Calculations on SnSiGe₂O₈ [P1̄, No. 2] with DFT-PBEsol (remark: doubtful: it includes the strain energy of another functional's geometry) yield an alloy formation enthalpy from the C2/m parent compounds SnGe₃O₈ and SnSi₃O₈ of 9.427 meV/atom.